Simulation summary

one-shot HSE06 on r²SCAN+rVV10 orbitals and geometries run on isolated slab with 4 metal-atom layers built from bulk ferroelectric Pca21 HfO2 in the (001) orientation, polar axis: c, in-plane lattice: relaxed, areas: as cut, surfaces: bare, face labels: by as-cut polarization (remark: not checked against measurements) finished: parent-crystal ΔE vs. bulk monoclinic (P21/c) = 71.9 meV per cation
PBEsol on r²SCAN+rVV10 geometries run on isolated slab with 8 metal-atom layers built from bulk ferroelectric Pca21 Hf0.5Zr0.5O2 in the (011) orientation, slab with 1 O replaced per side in a 37 Å² cell (2 Cl per replaced atom), c as the polar axis, Hf planes alternating with Zr planes, positive/negative faces defined as cut (remark: not checked against measurements) finished: parent-crystal ΔE vs. bulk monoclinic (P21/c) = 55.2 meV per cation